Simulation summary

We ran rev-vdW-DF2 on RhF<sub>5</sub> on Al/Rh-terminated RhAl(110) (remark: this method missed its lab check on binding energies) and found that its Gibbs adsorption energy within the harmonic approximation at 200 °C and 10 Pa is -5.91 eV, its Gibbs adsorption energy within the harmonic approximation at 300 °C and 10 Pa is -5.66 eV and its Gibbs adsorption energy within the harmonic approximation at 400 °C and 10 Pa is -5.41 eV.
When an O atom (neighbours Ga at 1.89 Å (which has 5 O), Ga at 1.90 Å (4 O), Ga at 1.93 Å (4 O); 3.84 Å from the defect) at an O vacancy (charge +2; the missing O was bonded to 3 Ga; nearest metals Ga at 1.7 Å, Ga at 2.0 Å, Ga at 2.0 Å, Ga at 3.0 Å and Ga at 3.5 Å) in amorphous Ga<sub>2</sub>O<sub>3</sub> (a-Ga<sub>2</sub>O<sub>3</sub>) is calculated with r2SCAN with half a core hole (remark: such values missed their lab check; a learned potential made the glass; includes a lasting rearrangement of the glass), the defect-induced shift of the same atom's O K-edge onset is 0.30 eV and the O K-edge XAS spectral centroid relative to that of the same atom in the absence of the defect is -0.45 eV.
When the gas-phase ion-pair formation e⁻ + Ru(CO)4(SMe2) → Ru(CO)4⁻ + Me2S⁺ + e⁻ is calculated with PBE0-D3(BJ)//ωB97X-D3(BJ) (remark: not checked against measurements), the reaction threshold energy from thermochemistry at 0 K is 7.66 eV.
When gaseous OsOF3⁻ (singlet, anion of: trifluorooxoosmium) is calculated with ωB97M-V//ωB97X-D3(BJ), the electronic energy difference (triplet minus singlet) is 0.22 eV.
We ran r2SCAN+rVV10 on an inhibitor layer of 3-hexyne (bound by hexyne + H* → C6H11*) on Cu<sub>2</sub>O(100) with a bridging OH density of 5.6 nm⁻², as a model of the native oxide on Cu (A = 1.43 nm², θ = 0.7 molecules nm⁻²) (remark: this layer may not form) and found that its average C-O distance in the surface bonds is 1.38 angstrom, its average total Bader charge of the largest chemisorbed fragment of a molecule is 0.54 e and its change in the surface-normal dipole moment per cell compared with the uninhibited surface, positive if its positive end is on the vacuum side is 0.05 e Å.
When the aqueous cleavage of the Si-N bond of Si(NH2)2-NH in the ring Si(NH2)2NH(SiH2NH) (a cluster model of silicon nitride) by water (associative pathway in pure water, 3 extra explicit H2O) is calculated with r2SCAN-D4/SMD//B3LYP-D4 (remark: this method missed its lab check), the G(reactant complex) − G(separated reactants) at 25 °C is 10.9 kJ mol⁻¹, the ΔG‡(TS1) vs. separated reactants (Si–O formation + H transfer, 25 °C) is 61.1 kJ mol⁻¹, the G(first intermediate, adduct) − G(separated reactants) at 25 °C is -30.4 kJ mol⁻¹, the ΔG of TS2 vs. separated reactants (H transfer, 25 °C) is -26.6 kJ mol⁻¹, the free energy of intermediate 2 (an adduct) with respect to the isolated reactants at 25 °C is -32.0 kJ mol⁻¹ and the G(product complex) − G(separated reactants) at 25 °C is -111.0 kJ mol⁻¹.
We ran r2SCAN+rVV10//rev-vdW-DF2 on adsorbed RuO<sub>3</sub> on Al-terminated RuAl(100) (remark: the same calculation in rev-vdW-DF2 missed its lab check) and found that its E<sub>ads</sub> (negative if bound) is -6.90 eV and its formation energy relative to Ru(s), H<sub>2</sub>O(g) and H<sub>2</sub>(g) is -0.19 eV.
We ran HSE06 hybrid DFT on HfO<sub>2</sub> in the polar orthorhombic Pca2_1 structure with Gd replacing 6.25% and Sc replacing 6.25% of the cations, charge-balanced by vacancies on 3.12% of the O sites (cell and ions relaxed to zero stress, single Hf<sub>28</sub>Gd<sub>2</sub>Sc<sub>2</sub>O<sub>62</sub> SQS cell) (remark: not checked against measurements) and found that its a-axis lattice parameter is 5.252 angstrom, its b-axis lattice parameter is 5.053 angstrom and its c is 5.106 angstrom.
We ran PBE0-D3(BJ)//ωB97X-D3(BJ) on the protonolysis reaction MoF6 + (CH3)2NNH2 → Mo(CH3N(CH3)NH)F5 + HF in the gas phase (remark: the same calculation in ωB97M-V missed its lab check on activation energies) and found that its activation enthalpy at 298 K relative to the separated reactants on the singlet surface is 24.6 kJ mol⁻¹.
We ran RPBE//r2SCAN+rVV10 on the reaction Y(NH3)* + 3 F* → Y vacancy + YF3(NH3)(g) at a top Y atom (originally bonded to 8 F) on YF<sub>3</sub>(010) (surface area of 1.66 nm² per cell) (remark: not checked against measurements) and found that its energy required for desorption of the etch product is 2.95 eV.
When an In atom (bonded to 5 O; 3.99 Å from the defect) at interstitial H (charge -1; as H on metal; nearest metals Ga at 1.6 Å, Zn at 2.3 Å, Zn at 2.5 Å, In at 3.1 Å and Ga at 3.1 Å) in amorphous InGaZnO<sub>4</sub> quenched at 270 K/ps is calculated with r2SCAN meta-GGA (remark: such values missed their lab check, which had only other elements; a learned potential made the glass; usually not the lowest form at this charge), the ¹¹⁵In quadrupolar coupling constant C_Q is 315 MHz and the η<sub>Q</sub> is 0.59.
When GaN in the P63mc structure containing 9.2×10²⁰ germanium impurities per cubic centimeter on 2.08% of the nitrogen lattice positions (neutral dopants in a periodic supercell, undoped r2SCAN lattice parameters, without SOC) is calculated with r2SCAN meta-GGA (remark: not checked against measurements; the valence band edge is ill-defined), the theoretical mean energy of the majority-spin Ge p level in the gap (above the valence band edge) is 0.67 eV, the theoretical bottom of the majority-spin Ge p level in the gap (above the valence band edge) is 0.55 eV, the theoretical top of the majority-spin Ge p level in the gap (above the valence band edge) is 0.73 eV, the electron occupancy of the spin-up (majority) Ge p level in the gap is 100 % and the share on Ge of the majority-spin Ge p level in the gap is 28 %.
We ran ωB97X-D3(BJ) on gaseous BiPh3⁻ (doublet, anion of: triphenylbismuth) (remark: the ion is at best metastable) and found that its distance from the Bi centre to the nearest ligand C atom is 2.268 angstrom, its center-to-ligand d<sub>max</sub>(Bi–C) is 2.352 angstrom, its smallest angle between two Bi–C bonds at the same Bi atom is 87 ° and its θ<sub>max</sub>(C–Bi–C) is 123 °.
We ran r2SCAN+rVV10 on an interstitial Si atom (Si<sub>i</sub>) in GeAsSe (space group Pnna) (remark: the guest may have taken a host atom's site) and found that its nearest-neighbour distance d<sub>NN</sub> of Si (neighbour: Ge), charge 0 is 2.36 angstrom.
We ran PBEsol on HSE06 geometries on an interstitial Y atom (Y<sub>i</sub>) in diamond cubic Si (+2 charge state, S = 1/2, near-C3v symmetry) and found that its total spin-up minus spin-down population of the Si atoms is 0.87 electrons and its total spin-up minus spin-down population of the Y atoms is 0.13 electrons.
When a N–vacancy defect pair (N<sub>O</sub>–V<sub>O</sub>) in sinoite (Si<sub>2</sub>N<sub>2</sub>O) (charge 0, spin 1/2, about Cs symmetry, nucleus: Si with 3 N at 1.75 to 1.77 Å, 3.02 Å from the atom with the most spin, mean of 2 alike) is calculated with PBEsol on HSE06 geometries (remark: the isotropic part lacks core polarization), the Fermi-contact hyperfine coupling a for silicon-29 is 4.39 MHz and the b(²⁹Si) (A∥ = a + 2b) is -0.41 MHz.
When Mo in place of one Al atom 5.5 Å below the Al-terminated γ-TiAl(110) surface (indices of the four-atom cell) is calculated with RPBE on rescaled rev-vdW-DF2 geometries (remark: the same calculation in rev-vdW-DF2 missed its lab check on pure metals), the formation energy of substitutional Mo on the Al site (referenced to the elemental solids) is 0.67 eV.
When Be-Zr co-doped wurtzite AlN with 16.7% Be and 16.7% Zr on the cation sites (fully relaxed, single Al<sub>32</sub>Be<sub>8</sub>Zr<sub>8</sub>N<sub>48</sub> SQS, single domain) is calculated with r2SCAN+rVV10, the frozen-ion piezoelectric stress coefficient e33 is -0.52 C m⁻², the internal-strain term of e33 is 2.86 C m⁻² and the clamped-ion elastic modulus C33 is 425 GPa.
We ran LC-ωPBE-D3(BJ)/SMD//B3LYP-D4 on the aqueous cleavage of the In-O bond of In(OH)2(H2O)-OSn(OH)3 (a cluster model of an oxide of In, Ga, Zn or Sn, such as IGZO or ITO) by HF with H3O⁺ (3 further explicit waters, etchant at 1 mol/L, its parts already together, a path on which the metal first binds the new group) (remark: this method missed its lab check; the metal has fewer neighbors than in many solids, so may react far more easily than its film; the metal may hold too few waters; ωB97M-V's barriers on metals are below measured ones; forms with a further bridge, which can be much lower, were left out) and found that its Gibbs energy of activation at 25 °C taken as the largest increase from the reactants or any preceding minimum is 50.4 kJ mol⁻¹ and its log10 k (Eyring, per bond, k in s⁻¹, 25 °C, 1 M preassociated etchant) is 4.0.
When monoclinic (P21/c) Hf0.5Zr0.5O2 with Al on 12.5% of the cation sites and compensating vacancies on 3.12% of the O sites (stress-free, one quasi-random Hf14Zr14Al4O62 cell) is calculated with r2SCAN+rVV10, the Z*(Al), mean is 3.39 e, the Z*(Hf), mean is 5.08 e, the Z*(Zr), mean is 5.13 e and the Z*(O), mean is -2.52 e.
When one Sr atom on free-standing monolayer h-BN with a six-atom hole (one ring) is calculated with RPBE on r2SCAN+rVV10 geometries (remark: the same calculation in r2SCAN+rVV10 missed its lab check), the adsorption energy at the most stable site, relative to the isolated atom (positive = bound) is 5.26 eV and the most favorable site energy, adatom on the perfect sheet as reference is -5.39 eV.
When a vacancy–H defect pair (V<sub>Al</sub>–H<sub>i</sub>) in 2H-AlN (charge -2, atom: N with 3 Al at 1.79 to 1.80 Å, 2.1 Å from the defect) is calculated with PBEsol ΔSCF on r2SCAN geometries (remark: such values missed their lab check), the N 1s core-electron binding energy shift (ΔCEBE) relative to the pristine lattice is -2.44 eV.
We ran HISS on an N vacancy near the interface of Si3N4 on Si(001) (3.7 Å into the amorphous Si3N4 from interface 1, at a site bonded to 3 Si, Fermi level at the VBM of Si, against N2 molecules) (remark: one site in one model; not checked against measurements) and found that its ΔH<sub>f</sub> (q = +1) is 4.31 eV, its ΔH<sub>f</sub> (q = 0) is 5.10 eV and its ΔH<sub>f</sub> (q = -1) is 6.09 eV.
When CH3CCHC(CH3)O adsorbed on Al-terminated θ-CuAl2(001) is calculated with rev-vdW-DF2, the q<sub>ads</sub> (Bader) is -2.24 e, the work function shift on adsorption at 1 adsorbate per 1.46 nm² is -0.28 eV and the harmonic ν<sub>max</sub> of the adsorbate is 3040 cm⁻¹.
When the second intermediate in the aqueous cleavage of the Ge-Si bond of Ge(OH)3-SiH3 (a cluster model of SiGe) by water (3 further explicit waters, in pure water, associative path; at this point: with the bond broken and a new group on the center) is calculated with ωB97M-V/SMD//B3LYP-D4, the intrinsic atomic orbital partial charge on the central germanium atom is 1.79 e and the IAO atomic charge on the departing Si atom is -0.25 e.
When an O atom (bonded to 3 Ga; 2.72 Å from the defect) at an O vacancy (charge 0; the missing O was bonded to 3 Ga; nearest metals Ga at 1.6 Å, Ga at 1.8 Å, Ga at 2.4 Å, Zn at 2.7 Å and Ga at 3.5 Å) in amorphous indium gallium zinc oxide with an atomic ratio of In:Ga:Zn = 1:2:1 is calculated with LAK on r2SCAN geometries (remark: such values missed their lab check; a learned potential made the glass), the nuclear quadrupole coupling constant C_Q of ¹⁷O is 5.12 MHz.
We ran r2SCAN meta-GGA on the P-S pair (P on Cu's site and S on Cu's site) in Cu (space group Fm-3m) (108-site supercell, 3.69 Å apart, on lattice sites 3.57 Å apart, sharing 4 host neighbours) and found that its relaxation volume difference ΔΩ<sub>rel</sub> (pair minus sum of isolated defects) is 0.0 Å³, its largest displacement among the host lattice atoms is 0.05 angstrom, its Bader charge on P is -0.59 e, its minimum P-Cu distance is 2.52 angstrom, its displacement of P from the ideal lattice site is 0.02 angstrom and its Bader charge on S is -0.76 e.
When an O atom (bonded to 1 In, 1 Ga and 1 Zn; 3.29 Å from the defect) at interstitial H (charge -1; as H on metal; nearest metals In at 1.7 Å, Zn at 2.3 Å, Ga at 3.0 Å, In at 3.4 Å and In at 3.4 Å) in amorphous indium gallium zinc oxide with an atomic ratio of In:Ga:Zn = 2:1:1 is calculated with r2SCAN meta-GGA (remark: such values missed their lab check; a learned potential made the glass; usually not the lowest form at this charge), the nuclear quadrupole coupling constant C_Q of ¹⁷O is 5.20 MHz and the η<sub>Q</sub> is 0.46.
We ran vdW-DF2 on SiH2(NMe2)2 adsorbed on bare Co(0001) (non-dissociative adsorption, θ = 1.19 nm⁻²) (remark: at best metastable, as a reacted form is lower in r2SCAN+rVV10) and found that its shortest Si-Co bond length between adsorbate and surface is 2.32 angstrom.
We ran r2SCAN-D4/SMD//B3LYP-D4 on the hydrolysis of the Si–C bond in Si(CH<sub>2</sub>SiH<sub>3</sub>)(OH)<sub>2</sub>-CH<sub>2</sub>SiH<sub>3</sub> (a cluster model of SiC or SiCO) by water in aqueous solution (in neat water with 3 additional explicit waters, direct route without adduct formation) (remark: this method missed its lab check; the change with temperature is unreliable) and found that its base-10 logarithm of the per-bond Eyring rate (s⁻¹) in neat water at 80 °C is -14.2 and its base-10 logarithm of the per-bond Eyring rate (s⁻¹) in neat water at 160 °C is -10.9.
We ran r2SCAN meta-GGA on the non-polar Pbcn phase of HfO<sub>2</sub> with 3.12% of the cations replaced by Sc and 3.12% by Nb (cell and ions relaxed to zero stress, single Hf<sub>30</sub>ScNbO<sub>64</sub> SQS cell) (remark: not checked against measurements) and found that its energy difference from the polar Pca2_1 phase, E − E(Pca2_1) is 15.6 meV per formula unit.
We ran transition-state theory on optB88-vdW//r2SCAN+rVV10 on tetrakis(ethylmethylamido)hafnium adsorbed on a full inhibitor layer of butanal (bound by butanal → C4H8O*; 0.9 per nm²) on amorphous Si<sub>3</sub>N<sub>4</sub> film surface with NH<sub>2</sub> and NH site densities of 4.3 and 4.3 nm⁻², respectively (cell footprint 1.16 nm², gas pressure set to 10 Pa) (remark: not checked against measurements; crowded by its periodic images; one patch of a glass that a learned potential made; the slab has a lower form; with estimated vibrations) and found that its log10 of the equilibrium site occupancy (fraction of sites) by the intact molecule at 250 °C, neglecting reactions is -1.3.